Computed values

Crystal & Symmetry & Functional & ΔE_mix vs. I-4m2 TaPt2Ni and I-4m2 VPt2Ni [meV atom⁻¹] \\
\hline
orthorhombic TaVPt4Ni2 & C222 & MACE-MPA-0 (machine-learned potential) & 20.27 \\